{"compound": "Zr₃Ta₃Si₄", "space_group": "#38", "method": "PBEsol", "density of states within about 0.2 eV of the Fermi energy [states/eV per atom]": 0.323}
{"compound": "Mn₂Fe₃Co₂", "space_group": "#8", "method": "MEAM (force field)", "remark": "doubtful: this method may have relaxed the cell to another structure than the given one; without LO-TO splitting", "highest-frequency Γ mode without LO–TO splitting [cm^-1]": 286}
{"compound": "ZrTiNi₂Au₂Al₂", "space_group": "#156", "method": "LDA", "theoretical energy gap [eV]": 0.00}
{"compound": "Sn2WMoS8", "space_group": "P3m1", "system": "-0.5% uniaxial strain along [1-100]", "method": "rev-vdW-DF2", "a-axis lattice constant [Å]": 3.372, "distance from molybdenum to the closest atom in its first coordination shell [Å]": 2.459, "maximum first-shell bond length around molybdenum [Å]": 2.467}
{"compound": "ordered Si₀.₅Ge₀.₂₅Sn₀.₂₅", "space_group": "#10", "system": "+1% (010) biaxial strain", "method": "r2SCAN-L", "strain energy E_s [meV atom⁻¹]": 2.129, "average in-plane stress (tensile positive) [GPa]": 1.467}
{"compound": "LaPd₃Ni₂", "space_group": "#191", "method": "PBEsol", "volume [Å3/atom]": 16.3}
{"compound": "elemental fluorine (F)", "space_group": "#12", "method": "HSE06+D3(BJ)", "volume [Å3/atom]": 18.5}
{"compound": "C₈H₁₂", "space_group": "#15", "system": "under 6 GPa", "method": "r2SCAN+D3(BJ)", "theoretical energy gap [eV]": 6.25}
{"compound": "CaIn₂As₂", "space_group": "#194", "method": "HSE06", "theoretical smallest direct gap [eV]": 0.499}
{"compound": "AlBNP", "space_group": "P3m1", "method": "r²SCAN", "volume [Å3/atom]": 11.4}
{"compound": "Mo₄S₂Se₅Te", "space_group": "#156", "method": "r2SCAN+rVV10", "volume [Å3/atom]": 20.6}
{"compound": "RuPt₄Zn", "space_group": "#123", "method": "HSE06", "theoretical energy gap [eV]": 0.00}